DFT-r2SCAN gives a neutral vacant carbon site (next to 3 Ge and 1 Si) in ordered Ge1.5Si1.5C in P3m1 (32-atom cell) a density of states within about 0.4 eV of the Fermi level of 0.136 states/eV per atom.
DFT-PBE gives Sb substituting for Se (site 2 of 3) in TaMoSe3Te in P3m1 (16.7% Sb) a density of states within about 0.4 eV of the Fermi level of 0.375 states/eV per atom.
DFT-PBEsol predicts that a neutral vacant tellurium site (next to 2 Pd and 1 Pt) in PdPtTe4 in P2/m (24-atom cell) has a density of states within about 0.4 eV of the Fermi level of 0.456 states/eV per atom.
DFT (LDA) predicts that ordered TiS0.5Se0.75Te0.75 in P3m1 has a density of states within about 0.4 eV of the Fermi level of 0.749 states/eV per atom.
optB88-vdW predicts that a neutral Si vacancy (site 3 of 5) in Sn3Si5 in R3m (32-atom cell) has a density of states within about 0.4 eV of the Fermi level of 0.083 states/eV per atom.
DFT-PBEsol predicts that a neutral vacant silver site (10-fold site) in monoclinic Ag2Te (24-atom cell) (remark: doubtful) has a density of states within about 0.4 eV of the Fermi level of 0.205 states/eV per atom.
DFT-PBE predicts that ordered W0.5Mo0.5Al5 in P312 has a density of states within about 0.4 eV of the Fermi level of 0.187 states/eV per atom.
DFT (LDA) gives Ge5Si3C4 in Pm a density of states within about 0.4 eV of the Fermi level of 0.062 states/eV per atom.